crystal & space group & system & method & remark & result \\
\hline
tetragonal SrTiO$_{3}$ & I4/mcm, tetragonal & Ag-on-Ti substitution, total spin moment of 1 μB in the -2 charge state and 0 μB in the -3 charge state & DFT-r2SCAN & depends on the cell's size; may include a distortion of the host itself; such barriers missed their lab check, and real ones can be far lower & classical electron trapping barrier from configuration-coordinate potential energy curves, defect charge -2 before capture 0.01 eV; nonradiative electron capture barrier in the Marcus approximation, charge state -2 before capture 0.01 eV; Marcus barrier for hole capture in charge state -3 0.19 eV \\
4H-SiC & P63mc & vacancy of Si next to interstitial F, on the hexagonal site of Si, net spin 1 μB at charge 0 and 2 μB at charge -1 & DFT-HSE06 & the spin is unsure; may be a broken-symmetry spin state; such barriers missed their lab check, and real ones can be far lower & classical electron trapping barrier from configuration-coordinate potential energy curves, defect charge 0 before capture 1.86 eV; nonradiative electron capture barrier in the Marcus approximation, charge state 0 before capture 0.78 eV; Marcus barrier for hole capture in charge state -1 2.06 eV \\
rutile TiO$_{2}$ & - & Fe-on-Ti substitution, total spin moment of 4 μB in the 0 charge state and 5 μB in the -1 charge state & HISS & a lower electronic state was found; depends on the cell's size; such barriers missed their lab check, and real ones can be far lower & classical electron trapping barrier from configuration-coordinate potential energy curves, defect charge 0 before capture 0.60 eV; nonradiative electron capture barrier in the Marcus approximation, charge state 0 before capture 0.91 eV \\
cubic In$_{2}$O$_{3}$ & - & defect pair of an O vacancy and a Ti-on-In substitution, In sublattice position coordinated by 6 O atoms, mean separation 2.19 Å, total spin magnetization 1 μB (charge state +2), 0 μB (charge state +1), metastable state of the +1 defect & HISS & a lower state was found; one charge is never the lowest (negative U); the pair isn't bound at some charges; the host also self-traps holes; such barriers missed their lab check, and real ones can be far lower & classical hole capture barrier at charge +1 from the configuration coordinate diagram 1.24 eV \\
wurtzite GaN & - & defect pair of the N self-interstitial and an As-on-N substitution, total spin moment of 0 μB in the +3 charge state and 1 μB in the +2 charge state & DFT-HSE06 & it has rearranged away from the named sites; one charge is never the lowest (negative U); one vibration describes it poorly; from an extrapolated curve; such barriers missed their lab check, and real ones can be far lower & classical electron trapping barrier from configuration-coordinate potential energy curves, defect charge +3 before capture 0.02 eV; nonradiative electron capture barrier in the Marcus approximation, charge state +3 before capture 0.00 eV; Marcus barrier for hole capture in charge state +2 0.00 eV \\
zinc-blende GaAs & F$\bar{4}$3m, cubic & defect pair of an As vacancy and a C-on-As substitution, total spin moment of 0 μB in the +2 charge state and 1 μB in the +1 charge state & DFT-HSE06 & one charge is never the lowest (negative U); such barriers missed their lab check, and real ones can be far lower & classical hole capture barrier at charge +1 from the configuration coordinate diagram 0.00 eV; Marcus barrier for hole capture in charge state +1 0.00 eV \\
monoclinic ZrO2 & P21/c & interstitial O, net spin 1 μB at charge +1 and 0 μB at charge 0 & DFT-HSE06 & one charge is never the lowest (negative U); one vibration describes it poorly; the host also self-traps holes; from an extrapolated curve; such barriers missed their lab check, and real ones can be far lower & classical hole capture barrier at charge 0 from the configuration coordinate diagram 0.04 eV; Marcus barrier for hole capture in charge state 0 0.05 eV \\
Cu2O & Pn-3m & interstitial H, net spin 0 μB at charge +1 and 1 μB at charge 0, in a metastable form at charge +1 & HISS & such barriers missed their lab check, and real ones can be far lower & classical hole capture barrier at charge 0 from the configuration coordinate diagram 0.53 eV; Marcus barrier for hole capture in charge state 0 0.22 eV \\
monoclinic HfO2 & P21/c & Al on Hf's site next to Al on Hf's site, net spin 1 μB at charge -1 and 0 μB at charge -2, in a metastable form at charge -1 & DD-r²SCAN & one charge is never the lowest (negative U); such barriers missed their lab check, and real ones can be far lower & classical electron trapping barrier from configuration-coordinate potential energy curves, defect charge -1 before capture 1.53 eV \\
hexagonal La2O3 & P-3m1 & Cr on La's site, net spin 2 μB at charge +1 and 3 μB at charge 0 & DD-r²SCAN & the host also self-traps holes; from an extrapolated curve; such barriers missed their lab check, and real ones can be far lower & classical hole capture barrier at charge 0 from the configuration coordinate diagram 0.36 eV \\
2H-AlN & - & defect pair of a N vacancy and a Ga-on-Al substitution, total magnetization (μB): 1 for q = 0, 0 for q = -1, metastable minimum for q = 0 & HISS & such barriers missed their lab check, and real ones can be far lower & classical electron trapping barrier from configuration-coordinate potential energy curves, defect charge 0 before capture 0.16 eV; nonradiative electron capture barrier in the Marcus approximation, charge state 0 before capture 0.14 eV \\
wurtzite ZnO & P63mc & As on O's site, net spin 0 μB at charge +5 and 1 μB at charge +4, in a metastable form at charge +5 & DD-r²SCAN & it has rearranged away from the named sites; one charge is never the lowest (negative U); the same atoms are lower as another defect; an unsure charge correction; one vibration describes it poorly; such barriers missed their lab check, and real ones can be far lower & classical hole capture barrier at charge +4 from the configuration coordinate diagram 0.43 eV \\